First-principles data

## cubic Y₂RuRh (Fm3̄m, cubic)
r²SCAN results
volume: 19.7 Å^3/atom

## rhombohedral Ca₃V₁₇O₂₀ (R3̄m, rhombohedral)
r2SCAN+U results
bulk elastic modulus: 173 GPa

## LiAlAs (P-3m1)
r²SCAN results
volume: 19.6 Å^3/atom

## trigonal RbNa₂Al₃Ti₆N₁₂ (P3̄m1, trigonal)
r2SCAN+rVV10 results
volume: 10.3 Å^3/atom